Calculated properties

Calculations on the transition state of the gas-phase ligand exchange CrO2Cl2 + SiH3N(CH3)2 → CrO2(N(CH3)2)Cl + SiH3Cl (via the spin-singlet route) with ωB97X-D3(BJ) yield a Cr-Cl distance (breaking bond) of 2.53 Å, a Mayer bond order of the breaking Cr–Cl bond of 0.50, a Si-N distance (breaking bond) of 2.07 Å, a Mayer bond order of the breaking Si–N bond of 0.51, a Cr···N separation in the nascent bond of 1.96 Å and a forming-bond Cr-N Mayer BO of 0.77.